DFT results

DFT (r2SCAN) run on monoclinic HfO2 (P2_1/c, monoclinic), aluminum-aluminum pair (Al(Hf)–Al(Hf)), spin magnetic moments of 1 and 0 μB in charge states -1 and -2, respectively, metastable in charge state -2 (remark: one charge is never the lowest (negative U); from an extrapolated curve; such values missed their lab check) finished: reorganization energy in charge state -1, from the optimized geometry of charge state -2 = 0.99 eV, Huang–Rhys factor for lattice relaxation after the charge-state change -2 → -1, evaluated in charge state -1 = 28
HISS run on monoclinic Ga2O3, titanium-vacancy pair (Ti(Ga)–V(O)), 6 O around the Ga site (mean 2.00 Å) and 3 Ga around the O site (mean 1.87 Å), M = 0 μ_B for charge +1, 1 μ_B for charge 0 (remark: the pair isn't bound at some charges; such values missed their lab check) finished: reorganization energy in charge state +1, from the optimized geometry of charge state 0 = 1.17 eV, Huang–Rhys factor for lattice relaxation after the charge-state change 0 → +1, evaluated in charge state +1 = 25, ħΩ (charge +1, +1/0 configuration coordinate) = 41 meV, reorganization energy in charge state 0, from the optimized geometry of charge state +1 = 1.29 eV, Huang–Rhys factor for lattice relaxation after the charge-state change +1 → 0, evaluated in charge state 0 = 28, ħΩ (charge 0, +1/0 configuration coordinate) = 41 meV
hybrid DFT (HSE06) run on diamond cubic Si, arsenic-antimony pair (As(Si)–Sb(Si)), total spin moment of 1 μB in the +1 charge state and 0 μB in the 0 charge state (remark: it has rearranged away from the named sites; the pair isn't bound at some charges; from an extrapolated curve; such values missed their lab check) finished: reorganization energy in charge state 0, from the optimized geometry of charge state +1 = 0.31 eV
HISS run on 4H-SiC (P6_3mc, hexagonal), silicon-vacancy pair (Si(C)–V(C)), h and k C sites, moment 1 μB for q = +1 and 0 μB for q = 0, metastable structure for q = +1 (remark: such values missed their lab check) finished: reorganization energy in charge state +1, from the optimized geometry of charge state 0 = 0.67 eV, Huang–Rhys factor for lattice relaxation after the charge-state change 0 → +1, evaluated in charge state +1 = 17, ħΩ (charge +1, +1/0 configuration coordinate) = 36 meV, reorganization energy in charge state 0, from the optimized geometry of charge state +1 = 0.66 eV, Huang–Rhys factor for lattice relaxation after the charge-state change +1 → 0, evaluated in charge state 0 = 16, ħΩ (charge 0, +1/0 configuration coordinate) = 39 meV
HISS run on zinc blende InP, indium-site ruthenium (Ru(In)), total spin moment of 0 μB in the +1 charge state and 1 μB in the 0 charge state (remark: such values missed their lab check) finished: reorganization energy in charge state +1, from the optimized geometry of charge state 0 = 0.24 eV, Huang–Rhys factor for lattice relaxation after the charge-state change 0 → +1, evaluated in charge state +1 = 13, ħΩ (charge +1, +1/0 configuration coordinate) = 17 meV, reorganization energy in charge state 0, from the optimized geometry of charge state +1 = 0.24 eV, Huang–Rhys factor for lattice relaxation after the charge-state change +1 → 0, evaluated in charge state 0 = 13, ħΩ (charge 0, +1/0 configuration coordinate) = 17 meV
DD-r2SCAN run on alpha-quartz SiO2, boron-germanium pair (B(Si)–Ge(Si)), spin magnetic moments of 2 and 1 μB in charge states +1 and 0, respectively, metastable in charge state 0 (remark: such values missed their lab check) finished: reorganization energy in charge state +1, from the optimized geometry of charge state 0 = 1.57 eV, reorganization energy in charge state 0, from the optimized geometry of charge state +1 = 2.29 eV
DFT (r2SCAN) run on wurtzite GaN, lithium-zinc pair (Li(Ga)–Zn(Ga)), spin magnetic moments of 1 and 2 μB in charge states 0 and -1, respectively, metastable in charge state -1 (remark: the spin is unsure; such values missed their lab check) finished: reorganization energy in charge state 0, from the optimized geometry of charge state -1 = 0.92 eV, Huang–Rhys factor for lattice relaxation after the charge-state change -1 → 0, evaluated in charge state 0 = 33, ħΩ (charge 0, 0/-1 configuration coordinate) = 25 meV, ħΩ (charge -1, 0/-1 configuration coordinate) = 27 meV, spectral width of the emission at T = 0 K (h⁺ capture, initial q = -1) = 0.41 eV
DFT (r2SCAN) run on diamond (C), magnesium substitutional (Mg(C)), total spin moment of 1 μB in the -1 charge state and 0 μB in the -2 charge state (remark: from an extrapolated curve; such values missed their lab check) finished: reorganization energy in charge state -1, from the optimized geometry of charge state -2 = 0.04 eV, Huang–Rhys factor for lattice relaxation after the charge-state change -2 → -1, evaluated in charge state -1 = 0.43
HISS run on HfZrO4 (Pc, monoclinic), oxygen-site carbon (C(O)), O site, 1 Hf + 2 Zr neighbours at a mean 2.11 Å, net moment 1 μB at charge +1 and 0 μB at charge 0, metastable form at charge +1 (remark: one charge is never the lowest (negative U); such values missed their lab check) finished: reorganization energy in charge state +1, from the optimized geometry of charge state 0 = 1.19 eV, Huang–Rhys factor for lattice relaxation after the charge-state change 0 → +1, evaluated in charge state +1 = 30, ħΩ (charge +1, +1/0 configuration coordinate) = 35 meV, reorganization energy in charge state 0, from the optimized geometry of charge state +1 = 1.12 eV, Huang–Rhys factor for lattice relaxation after the charge-state change +1 → 0, evaluated in charge state 0 = 29, ħΩ (charge 0, +1/0 configuration coordinate) = 33 meV
hybrid DFT (HSE06) run on Cu2O (Pn-3m), interstitial H, net spin 0 μB at charge +1 and 1 μB at charge 0, in a metastable form at charge 0 (remark: such values missed their lab check) finished: reorganization energy in charge state +1, from the optimized geometry of charge state 0 = 0.58 eV
DD-r2SCAN run on alpha-Al2O3 (R-3c, rhombohedral), silver interstitial (Ag(i)), total spin moment of 0 μB in the +1 charge state and 1 μB in the 0 charge state (remark: the same atoms are lower as another defect; one charge is never the lowest (negative U); from an extrapolated curve; such values missed their lab check) finished: reorganization energy in charge state 0, from the optimized geometry of charge state +1 = 2.11 eV, Huang–Rhys factor for lattice relaxation after the charge-state change +1 → 0, evaluated in charge state 0 = 55
hybrid DFT (HSE06) run on zinc blende GaAs, arsenic-site chlorine (Cl(As)), total spin moment of 0 μB in the +2 charge state and 1 μB in the +1 charge state (remark: one charge is never the lowest (negative U); such values missed their lab check) finished: reorganization energy in charge state +2, from the optimized geometry of charge state +1 = 0.51 eV, Huang–Rhys factor for lattice relaxation after the charge-state change +1 → +2, evaluated in charge state +2 = 33, ħΩ (charge +2, +2/+1 configuration coordinate) = 15 meV, reorganization energy in charge state +1, from the optimized geometry of charge state +2 = 0.11 eV, Huang–Rhys factor for lattice relaxation after the charge-state change +2 → +1, evaluated in charge state +1 = 8.5, ħΩ (charge +1, +2/+1 configuration coordinate) = 12 meV